| Compound | Symmetry | System | Theory | Remark | Isotropic hyperfine parameter a for zirconium-91 [MHz] |
|---|---|---|---|---|---|
| monoclinic ZrO2 | P21/c | C on O's site next to interstitial H, charge 0, spin 1/2, on the O site with 3 Zr at a mean 2.09 Å, about C1 symmetry, nucleus: Zr with 6 O at 2.10 to 2.24 Å, 1 C at 2.21 Å and 1 H at 2.25 Å, 2.21 Å from the atom with the most spin | DD-PBE0 on HSE06 geometries | this charge is never the stable one; the isotropic part is numerically unsure by about 3 MHz; the isotropic part lacks core polarization | -21.6 |